DFT results

According to LDA (VWN), ZrTiGe in P4/nmm has a calculated energy gap of 0.00 eV.

According to hybrid DFT (HSE06), CaIrPtSi2 in P4/nmm has a calculated energy gap of 0.00 eV.

According to hybrid DFT (HSE06), UCuP2 in P4/nmm has a calculated energy gap of 0.00 eV.

At the rev-vdW-DF2 level, TlAgS in P4/nmm shows a calculated energy gap of 0.43 eV.

At the HSE06@PBE level, calcium bromide chloride (CaBrCl) in Cmmm (m/n superlattice, m = 1, n = 1) shows a calculated energy gap of 6.39 eV.

At the ωB97X level, Ge2HfZrO6 in Pc (m/n superlattice, m = 2, n = 2) shows a calculated energy gap of 9.53 eV.

At the hybrid DFT (HSE06) level, delta-Pd2Al3 in P-3m1 shows a calculated energy gap of 0.00 eV.

At the DFT (r2SCAN) level, Sr2Mg2BiSb in P4/nmm (m/n superlattice, m = 2, n = 2) shows a calculated energy gap of 0.00 eV.

According to hybrid DFT (HSE06), Ru3AsP in P-3m1 (m/n superlattice, m = 2, n = 2) has a calculated energy gap of 0.00 eV.

According to hybrid DFT (HSE06), HfZr3Ti3In in P3m1 (2 + 2 superlattice) has a calculated energy gap of 0.00 eV.

Experimentally, YGe (Cmcm) has a band gap of 0 eV (metallic, no gap). At the hybrid DFT (HSE06) level, CrB-type YGe shows a calculated energy gap of 0.00 eV.

At the DFT (LDA) level, Zr2Pd4ZnGa in P-3m1 (1 + 1 superlattice) shows a calculated energy gap of 0.00 eV.

According to DFT (r2SCAN), NbAsP in P2/m (m/n superlattice, m = 1, n = 1) has a calculated energy gap of 0.00 eV.

According to LAK, KFeO3 in Pm-3m has a calculated energy gap of 0.00 eV.

At the MGGAC level, TaFe2Pt in P4/mmm shows a calculated energy gap of 0.00 eV.

When Ta (phase not stated) is measured, the band gap is 0 eV (a metal, no gap). According to DFT (PBEsol), ω-elemental tantalum has a calculated energy gap of 0.00 eV.

At the DFT (PBEsol) level, Ba2ZrNbO6 in Pmma (2 + 2 superlattice) shows a calculated energy gap of 0.00 eV.

Experimentally, Cr2N (P-31m) has a band gap of 0 eV (metallic, no gap). At the PBEsol+DMFT level, β-Cr2N in P-31m shows a calculated energy gap of 0.00 eV.

At the HSEsol level, Na2Sr2ZnHgBi2 in P-4m2 (m/n superlattice, m = 2, n = 2) shows a calculated energy gap of 0.50 eV.

At the DFT (r2SCAN) level, Cd3Zn3S2Te4 in Pm shows a calculated energy gap of 0.64 eV.

According to hybrid DFT (HSE06), TiIrRh in P2/c (m/n superlattice, m = 2, n = 2) has a calculated energy gap of 0.00 eV.

According to r2SCAN+SOC, NbPt3 in I4/mmm has a calculated energy gap of 0.00 eV.

According to DFT (PBEsol), CaPt2Sb2 in P4/nmm has a calculated energy gap of 0.00 eV.

At the hybrid DFT (HSE06) level, Ca2HfTiSb4 in P2_1/m (m/n superlattice, m = 2, n = 2) shows a calculated energy gap of 0.00 eV.

According to DFT (LDA), MgZnSe2 in Cmmm (1 + 1 superlattice) has a calculated energy gap of 1.60 eV.

At the DFT (r2SCAN) level, CoZnGe in Amm2 shows a calculated energy gap of 0.00 eV.

According to hybrid DFT (HSE06), MoSe2F in R-3m has a calculated energy gap of 0.00 eV.

When TiB (Pnma) is measured, the band gap is 0 eV (a metal, no gap). At the vdW-DF2 level, TiB in Pnma shows a calculated energy gap of 0.00 eV.

According to DFT (PBEsol), La2Y2PTeSe2 in P2/m (m/n superlattice, m = 2, n = 2) has a calculated energy gap of 0.00 eV.

At the hybrid DFT (HSE06) level, Ba8PbGeP2 in P4/mmm (m/n superlattice, m = 2, n = 2) shows a calculated energy gap of 0.00 eV.

According to HSEsol, Ti2MgZnGa2 in P-6m2 (1 + 1 superlattice) has a calculated energy gap of 0.00 eV.

At the DFT (PBEsol) level, MgZnC in P4/mmm (2 + 2 superlattice) shows a calculated energy gap of 0.38 eV.